Simulation summary

Calculations on electrons in SrLaAgSe2S (space group Cmcm) with r2SCAN with spin–orbit coupling yield a highest power factor over relaxation time (300 K) of 4.2 ×10¹⁰ W/(m K² s), a highest power factor over relaxation time (600 K) of 12 ×10¹⁰ W/(m K² s) and a highest power factor over relaxation time (900 K) of 21 ×10¹⁰ W/(m K² s). With r2SCAN with spin–orbit coupling, we obtain for n-type carriers in double perovskite La2MgPtO6 a highest power factor over relaxation time (300 K) of 15 ×10¹⁰ W/(m K² s), a highest power factor over relaxation time (600 K) of 28 ×10¹⁰ W/(m K² s) and a highest power factor over relaxation time (900 K) of 32 ×10¹⁰ W/(m K² s). With r2SCAN with spin–orbit coupling, we obtain for n-type carriers in α-SbO2 a highest power factor over relaxation time (300 K) of 7.0 ×10¹⁰ W/(m K² s), a highest power factor over relaxation time (600 K) of 16 ×10¹⁰ W/(m K² s) and a highest power factor over relaxation time (900 K) of 25 ×10¹⁰ W/(m K² s). With r2SCAN with spin–orbit coupling, we obtain for electrons in Ag2Zn2TeO6 (space group C2/m) a highest power factor over relaxation time (300 K) of 2.8 ×10¹⁰ W/(m K² s), a highest power factor over relaxation time (600 K) of 7.8 ×10¹⁰ W/(m K² s) and a highest power factor over relaxation time (900 K) of 14 ×10¹⁰ W/(m K² s). Calculations on p-type conduction in monoclinic CaZn(AsO4)F (space group C2/c) with r2SCAN with spin–orbit coupling yield a highest power factor over relaxation time (300 K) of 19 ×10¹⁰ W/(m K² s), a highest power factor over relaxation time (600 K) of 30 ×10¹⁰ W/(m K² s) and a highest power factor over relaxation time (900 K) of 32 ×10¹⁰ W/(m K² s). Calculations on p-type conduction in cubic Ba3SiO5 (space group P-43m) with r2SCAN with spin–orbit coupling yield a highest power factor over relaxation time (300 K) of 66 ×10¹⁰ W/(m K² s), a highest power factor over relaxation time (600 K) of 110 ×10¹⁰ W/(m K² s) and a highest power factor over relaxation time (900 K) of 130 ×10¹⁰ W/(m K² s). Calculations on electrons in Si2Te (space group Cmcm) with HSE06 with spin–orbit coupling yield a highest power factor over relaxation time (with a coefficient of at least 100 microvolt per K, 300 K) of 6.1 ×10¹⁰ W/(m K² s) and a highest power factor over relaxation time (with a coefficient of at least 100 microvolt per K, 600 K) of 32 ×10¹⁰ W/(m K² s). Calculations on n-type carriers in orthorhombic BaCaTa2O7 (space group Immm) with HSE06 with spin–orbit coupling yield a highest power factor over relaxation time (300 K) of 6.9 ×10¹⁰ W/(m K² s), a highest power factor over relaxation time (600 K) of 19 ×10¹⁰ W/(m K² s) and a highest power factor over relaxation time (900 K) of 31 ×10¹⁰ W/(m K² s). Calculations on electrons in Ca3C3Se (space group P-6m2) with HSE06 with spin–orbit coupling yield a highest power factor over relaxation time (300 K) of 26 ×10¹⁰ W/(m K² s), a highest power factor over relaxation time (600 K) of 50 ×10¹⁰ W/(m K² s) and a highest power factor over relaxation time (900 K) of 65 ×10¹⁰ W/(m K² s). With r2SCAN with spin–orbit coupling, we obtain for electrons in La2MoO6 (space group I-42m) a highest power factor over relaxation time (300 K) of 20 ×10¹⁰ W/(m K² s), a highest power factor over relaxation time (600 K) of 23 ×10¹⁰ W/(m K² s) and a highest power factor over relaxation time (900 K) of 22 ×10¹⁰ W/(m K² s). With r2SCAN with spin–orbit coupling, we obtain for p-type conduction in orthorhombic BaCdS2 (space group Pnma) a highest power factor over relaxation time (300 K) of 17 ×10¹⁰ W/(m K² s), a highest power factor over relaxation time (600 K) of 35 ×10¹⁰ W/(m K² s) and a highest power factor over relaxation time (900 K) of 45 ×10¹⁰ W/(m K² s). Calculations on p-type conduction in monoclinic SnSbBS4 (space group P21) with r2SCAN with spin–orbit coupling yield a highest power factor over relaxation time (300 K) of 7.6 ×10¹⁰ W/(m K² s), a highest power factor over relaxation time (600 K) of 15 ×10¹⁰ W/(m K² s) and a highest power factor over relaxation time (900 K) of 21 ×10¹⁰ W/(m K² s).